Simulation summary

[r2SCAN+rVV10] ordered Sn0.25Ge0.75S0.5Se0.5 [Pm] (remark: doubtful: it includes the strain energy of another functional's geometry): E_form = -0.32 eV atom⁻¹
[MACE-MPA-0 (machine-learned potential)] PbSnSTe [R3m]: E_form = -0.41 eV atom⁻¹
[r2SCAN+rVV10] YIrAl [Imma] (remark: doubtful: it includes the strain energy of another functional's geometry): E_form = -0.95 eV atom⁻¹
[PET-OMAD-S (machine-learned potential)] BaSrAl8 [P4/mmm], 1 + 1 superlattice: E_form = -0.21 eV atom⁻¹